Calculated properties

amorphous HfO2 with 6.7 F per nm², F atom (bonded to Si) of intact adsorbed SiF4, coverage 0.84 per nm²
functional: PBEsol ΔSCF on r2SCAN+rVV10 geometries
remark: its lab check passed, but had no case like this; one small patch, and a learned potential made the glass; the surface is metastable, as it has a lower form; a bond of the surface opens
binding energy E_b of the fluorine 1s level with respect to the vacuum level of the surface without adsorbates (calibrated to one measured line): 692.04 eV

bare β-Si3N4(0001), F atom (in F4Mo; bonded to Mo, and to Si of the surface) of reacted MoF6 (split into F3Mo (on N) and 3 × F (on Si)), coverage 0.67 per nm²
functional: HSE06 ΔSCF on r2SCAN+rVV10 geometries
remark: its lab check passed, but had no case like this; the surface is metastable, as it has a lower form; other products may be lower
binding energy E_b of the fluorine 1s level with respect to the vacuum level of the surface without adsorbates (calibrated to one measured line): 692.60 eV